Computed values

PBEsol on HSE06 geometries predicts that Cl on O's site next to Y on Al's site in α-Al2O3 [R-3c] (charge 0, spin 1/2, about C1 symmetry, nucleus: O with 3 Al at 1.83 to 1.97 Å and 1 Y at 2.35 Å, 2.35 Å from the atom with the most spin) (remark: this charge is never the stable one) has an a_iso(¹⁷O) of -35.0 MHz, a ¹⁷O dipolar hyperfine coupling T (A∥ = a_iso + 2T) of -1.11 MHz, a CQ(¹⁷O) of 2.36 MHz and a spin density integrated over the atom's Voronoi cell of 0.026 electrons.

PBEsol predicts that the band of the Hf-O stretch of OH bonded to Hf (mixed with the bend of OH bonded to Hf; the lower in wavenumber of 2 such; 2 modes per cell) at the reacting site before the step Hf-O-H* + ZrCl4 → Hf-O-ZrCl3* + HCl (earlier: HfCl4 binds at O-H and loses Cl as HCl, then H2O replaces the grafted group's Cl with OH, releasing HCl (three times)) on α-cristobalite SiO2(101) slab bearing 4.9 single silanols (≡Si-OH) per square nanometer of surface (1.6 nm² cell) has a bond length averaged over the stretching bonds of 2.028 Å.

HSE06 predicts that a nitrogen dangling bond with three Ga neighbours plus an added F atom, near the interface of Si3N4 grown on the polar faces of GaN (1.0 Å into the GaN from interface 2, the N face, (000-1), of GaN against Si3N4) (remark: one site in one model; the site was built around H, so may be tight; a lower structure may be missing; a nearby site is lower; a lower state of another sort isn't counted; not checked against measurements) has a binding energy of F referenced to interstitial F (4.9 Å into GaN), Fermi energy at the VBM of GaN, positive = bound of 1.16 eV.

RPBE on r²SCAN geometries predicts that a PKA on the Ga sublattice of gallium antimonide [#216] (bonded to 4 Sb, 144-atom cell at 0 K, kicked along [-1 -0.72 0.65], 11° from pointing at a bonded neighbour, on a line that passes 0.5 Å from the Sb atom 2.6 Å ahead, one trajectory after a recoil of 15.7 eV) (remark: not checked against measurements; the pseudopotentials are a few % off in the closest collision) has an excess potential energy ΔE_pot over the pristine lattice at the trajectory's highest-energy snapshot of 11.13 eV.